First-principles data

formula; symmetry; case; theory; average volume per atom [A^3/atom]
Rh₃PbSn₂; P6/mmm; no spin; r²SCAN; 19.9